Simulation summary

r²SCAN+rVV10 predicts that C₁₃H₁₀Br₂N₂O (C2/c) has an electron effective mass mn* (density of states) of 2.2 m0, a conduction-band effective DOS at 300 K of 8.1e+19 cm⁻³, an energy separation between the two lowest conduction bands of 0.15 eV, a hole effective mass mh* of 8.1 m0, a mh* (DOS) of 12 m0 and a valence-band effective DOS at 300 K of 1e+21 cm⁻³.

r2SCAN meta-GGA predicts that CaGeO3 perovskite (Pnma) has an electron effective mass mn* (density of states) of 0.51 m0, a conduction-band effective DOS at 300 K of 9.1e+18 cm⁻³, an energy separation between the two lowest conduction bands of 2.90 eV, a hole effective mass mh* of 2.0 m0, a mh* (DOS) of 3.9 m0 and a valence-band effective DOS at 300 K of 1.9e+20 cm⁻³.

r2SCAN meta-GGA predicts that Cs₂CeCu₃F₁₂ (R-3m) has an electron effective mass mn* (density of states) of 35 m0, a conduction-band effective DOS at 300 K of 5.2e+21 cm⁻³, a splitting between the lowest CB and the next like-spin CB of 0.19 eV, a spin splitting between the conduction band edges of 0.01 eV, a hole effective mass mh* of 17 m0 and a mh* (DOS) of 8.4 m0.

r2SCAN meta-GGA predicts that RbBi(SeO₄)₂ (R-3) has an electron effective mass mn* (density of states) of 0.67 m0, a conduction-band effective DOS at 300 K of 1.4e+19 cm⁻³, an energy separation between the two lowest conduction bands of 1.26 eV, a hole effective mass mh* of 5.4 m0, a mh* (DOS) of 12 m0 and a valence-band effective DOS at 300 K of 1.1e+21 cm⁻³.

r²SCAN+rVV10 gives KInBrCl (P4mm) an electron effective mass mn* (density of states) of 0.68 m0, a conduction-band effective DOS at 300 K of 1.4e+19 cm⁻³, an energy separation between the two lowest conduction bands of 0.67 eV, a hole effective mass mh* of 0.35 m0, a mh* (DOS) of 0.55 m0 and a valence-band effective DOS at 300 K of 1e+19 cm⁻³.

r2SCAN meta-GGA gives RbAg₂F₇ (C2/c) an electron effective mass mn* (density of states) of 11 m0, a conduction-band effective DOS at 300 K of 9e+20 cm⁻³, an energy separation between the two lowest conduction bands of 0.01 eV, a hole effective mass mh* of 6.9 m0, a mh* (DOS) of 7.6 m0 and a valence-band effective DOS at 300 K of 5.3e+20 cm⁻³.

r2SCAN meta-GGA predicts that Sr₂CdZnO₂S₂ (P3m1) has an electron effective mass mn* (density of states) of 0.28 m0, a conduction-band effective DOS at 300 K of 3.8e+18 cm⁻³, an energy separation between the two lowest conduction bands of 0.64 eV, a hole effective mass mh* of 1.3 m0, a mh* (DOS) of 2.5 m0 and a valence-band effective DOS at 300 K of 9.8e+19 cm⁻³.

r2SCAN meta-GGA predicts that Nb2O5 (P1) has an electron effective mass mn* (density of states) of 0.82 m0, a conduction-band effective DOS at 300 K of 1.9e+19 cm⁻³, an energy separation between the two lowest conduction bands of 0.13 eV, a hole effective mass mh* of 9.9 m0, a mh* (DOS) of 7.8 m0 and a valence-band effective DOS at 300 K of 5.5e+20 cm⁻³.

r2SCAN meta-GGA gives SrCa₃Ge₂ (Pmc2₁) an electron effective mass mn* (density of states) of 0.38 m0, a conduction-band effective DOS at 300 K of 5.8e+18 cm⁻³, an energy separation between the two lowest conduction bands of 0.65 eV, a hole effective mass mh* of 0.62 m0, a mh* (DOS) of 1.3 m0 and a valence-band effective DOS at 300 K of 3.6e+19 cm⁻³.

r2SCAN meta-GGA gives ZnSeO₄ (Pmn2₁) an electron effective mass mn* (density of states) of 0.37 m0, a conduction-band effective DOS at 300 K of 5.6e+18 cm⁻³, an energy separation between the two lowest conduction bands of 2.22 eV, a hole effective mass mh* of 3.6 m0, a mh* (DOS) of 7.0 m0 and a valence-band effective DOS at 300 K of 4.6e+20 cm⁻³.

r²SCAN+rVV10 gives Na3Li2I3Br2 (I4/mmm) an electron effective mass mn* (density of states) of 0.32 m0, a conduction-band effective DOS at 300 K of 4.6e+18 cm⁻³, an energy separation between the two lowest conduction bands of 0.55 eV, a hole effective mass mh* of 2.1 m0, a mh* (DOS) of 7.3 m0 and a valence-band effective DOS at 300 K of 4.9e+20 cm⁻³.

r²SCAN+rVV10 gives (NH₄)₂ReF₆ (P-3m1) an electron effective mass mn* (density of states) of 24 m0, a conduction-band effective DOS at 300 K of 3e+21 cm⁻³, a splitting between the lowest CB and the next like-spin CB of 0.00 eV, a hole effective mass mh* of 30 m0, a mh* (DOS) of 25 m0 and a valence-band effective DOS at 300 K of 3.2e+21 cm⁻³.

r²SCAN+rVV10 gives C₅H₅BrCuN₃O₂ (P2₁/c) an electron effective mass mn* (density of states) of 19 m0, a conduction-band effective DOS at 300 K of 2.1e+21 cm⁻³, an energy separation between the two lowest conduction bands of 0.00 eV, a hole effective mass mh* of 2.4 m0, a mh* (DOS) of 3.4 m0 and a valence-band effective DOS at 300 K of 1.6e+20 cm⁻³.

r2SCAN meta-GGA gives Ba₂Mg₂B₂TeO₁₀ (Cmce) an electron effective mass mn* (density of states) of 0.66 m0, a conduction-band effective DOS at 300 K of 1.4e+19 cm⁻³, an energy separation between the two lowest conduction bands of 0.32 eV, a hole effective mass mh* of 6.3 m0, a mh* (DOS) of 7.0 m0 and a valence-band effective DOS at 300 K of 4.6e+20 cm⁻³.

r2SCAN meta-GGA predicts that SnP₂O₆ (Cc) has an electron effective mass mn* (density of states) of 1.6 m0, a conduction-band effective DOS at 300 K of 5.2e+19 cm⁻³, an energy separation between the two lowest conduction bands of 1.02 eV, a hole effective mass mh* of 2.8 m0, a mh* (DOS) of 5.1 m0 and a valence-band effective DOS at 300 K of 2.9e+20 cm⁻³.

r²SCAN+rVV10 predicts that Rb₂Cu₂ThTe₄ (C2/m) has an electron effective mass mn* (density of states) of 0.81 m0, a conduction-band effective DOS at 300 K of 1.8e+19 cm⁻³, an energy separation between the two lowest conduction bands of 0.98 eV, a hole effective mass mh* of 0.71 m0, a mh* (DOS) of 1.8 m0 and a valence-band effective DOS at 300 K of 6.2e+19 cm⁻³.

r²SCAN+rVV10 gives Ba2AlPuS5 (Cmc21) an electron effective mass mn* (density of states) of 9.2 m0, a conduction-band effective DOS at 300 K of 7e+20 cm⁻³, a splitting between the lowest CB and the next like-spin CB of 0.00 eV, a spin splitting between the conduction band edges of 0.39 eV, a hole effective mass mh* of 6.6 m0 and a mh* (DOS) of 5.1 m0.

r²SCAN+rVV10 gives ReClF₃ (P-1) an electron effective mass mn* (density of states) of 15 m0, a conduction-band effective DOS at 300 K of 1.5e+21 cm⁻³, an energy separation between the two lowest conduction bands of 0.55 eV, a hole effective mass mh* of 22 m0, a mh* (DOS) of 18 m0 and a valence-band effective DOS at 300 K of 1.9e+21 cm⁻³.

r2SCAN meta-GGA predicts that RbSeO₂Cl (P2₁/m) has an electron effective mass mn* (density of states) of 3.4 m0, a conduction-band effective DOS at 300 K of 1.6e+20 cm⁻³, an energy separation between the two lowest conduction bands of 0.01 eV, a hole effective mass mh* of 1.1 m0, a mh* (DOS) of 4.1 m0 and a valence-band effective DOS at 300 K of 2.1e+20 cm⁻³.

r²SCAN+U predicts that BaSr3Co4O12 (P1) has an electron effective mass mn* (density of states) of 4.8 m0, a conduction-band effective DOS at 300 K of 2.6e+20 cm⁻³, a splitting between the lowest CB and the next like-spin CB of 0.02 eV, a spin splitting between the conduction band edges of 0.08 eV, a hole effective mass mh* of 4.6 m0 and a mh* (DOS) of 3.0 m0.

r²SCAN+rVV10 gives C₁₅H₂₂N₂ (P2₁) an electron effective mass mn* (density of states) of 8.9 m0, a conduction-band effective DOS at 300 K of 6.6e+20 cm⁻³, an energy separation between the two lowest conduction bands of 0.00 eV, a hole effective mass mh* of 15 m0, a mh* (DOS) of 7.8 m0 and a valence-band effective DOS at 300 K of 5.5e+20 cm⁻³.

r2SCAN meta-GGA gives CsRhF₅ (Imma) an electron effective mass mn* (density of states) of 40 m0, a conduction-band effective DOS at 300 K of 6.3e+21 cm⁻³, a splitting between the lowest CB and the next like-spin CB of 0.46 eV, a hole effective mass mh* of 5.5 m0, a mh* (DOS) of 9.9 m0 and a valence-band effective DOS at 300 K of 7.8e+20 cm⁻³.

r2SCAN meta-GGA predicts that Cs₂EuP₂O₇ (C2/c) has an electron effective mass mn* (density of states) of 0.30 m0, a conduction-band effective DOS at 300 K of 4.2e+18 cm⁻³, a splitting between the lowest CB and the next like-spin CB of 0.71 eV, a spin splitting between the conduction band edges of 0.18 eV, a mh* (DOS) of 36 m0 and a valence-band effective DOS at 300 K of 5.4e+21 cm⁻³.

r²SCAN+rVV10 gives AgCuSe (Cm) an electron effective mass mn* (density of states) of 0.38 m0, a conduction-band effective DOS at 300 K of 5.9e+18 cm⁻³, an energy separation between the two lowest conduction bands of 1.00 eV, a hole effective mass mh* of 0.58 m0, a mh* (DOS) of 2.3 m0 and a valence-band effective DOS at 300 K of 8.7e+19 cm⁻³.

r2SCAN meta-GGA gives Ag₂Hg₂Te₃O₁₂ (P2₁/c) an electron effective mass mn* (density of states) of 0.37 m0, a conduction-band effective DOS at 300 K of 5.7e+18 cm⁻³, an energy separation between the two lowest conduction bands of 0.81 eV, a hole effective mass mh* of 6.3 m0, a mh* (DOS) of 7.6 m0 and a valence-band effective DOS at 300 K of 5.2e+20 cm⁻³.

r2SCAN meta-GGA gives Li₄GaSbO₆ (C2) an electron effective mass mn* (density of states) of 0.52 m0, a conduction-band effective DOS at 300 K of 9.5e+18 cm⁻³, an energy separation between the two lowest conduction bands of 3.07 eV, a hole effective mass mh* of 3.3 m0, a mh* (DOS) of 8.6 m0 and a valence-band effective DOS at 300 K of 6.3e+20 cm⁻³.

r²SCAN+rVV10 gives Li2(NH3)8Te2 (P-1) an electron effective mass mn* (density of states) of 2.9 m0, a conduction-band effective DOS at 300 K of 1.2e+20 cm⁻³, an energy separation between the two lowest conduction bands of 1.55 eV, a hole effective mass mh* of 13 m0, a mh* (DOS) of 13 m0 and a valence-band effective DOS at 300 K of 1.2e+21 cm⁻³.

r²SCAN+U gives VP₂O₇ (P2₁/c) an electron effective mass mn* (density of states) of 16 m0, a conduction-band effective DOS at 300 K of 1.6e+21 cm⁻³, a splitting between the lowest CB and the next like-spin CB of 0.00 eV, a hole effective mass mh* of 9.5 m0, a mh* (DOS) of 17 m0 and a valence-band effective DOS at 300 K of 1.8e+21 cm⁻³.

r²SCAN+rVV10 predicts that RbLiTeCl₆ (P312) has an electron effective mass mn* (density of states) of 3.1 m0, a conduction-band effective DOS at 300 K of 1.4e+20 cm⁻³, an energy separation between the two lowest conduction bands of 0.22 eV, a hole effective mass mh* of 27 m0, a mh* (DOS) of 28 m0 and a valence-band effective DOS at 300 K of 3.7e+21 cm⁻³.

r²SCAN+rVV10 predicts that Ca4AsS2Br (I4/mmm) has an electron effective mass mn* (density of states) of 0.58 m0, a conduction-band effective DOS at 300 K of 1.1e+19 cm⁻³, an energy separation between the two lowest conduction bands of 0.00 eV, a hole effective mass mh* of 0.71 m0, a mh* (DOS) of 1.1 m0 and a valence-band effective DOS at 300 K of 3.1e+19 cm⁻³.

r²SCAN+U gives CaV₂O₄ (C222₁) an electron effective mass mn* (density of states) of 23 m0, a conduction-band effective DOS at 300 K of 2.7e+21 cm⁻³, a splitting between the lowest CB and the next like-spin CB of 0.00 eV, a hole effective mass mh* of 6.2 m0, a mh* (DOS) of 10 m0 and a valence-band effective DOS at 300 K of 8e+20 cm⁻³.

r2SCAN meta-GGA gives La₂EuB₁₀O₁₉ (C2) an electron effective mass mn* (density of states) of 34 m0, a conduction-band effective DOS at 300 K of 5e+21 cm⁻³, a splitting between the lowest CB and the next like-spin CB of 0.01 eV, a spin splitting between the conduction band edges of 0.03 eV, a mh* (DOS) of 37 m0 and a valence-band effective DOS at 300 K of 5.5e+21 cm⁻³.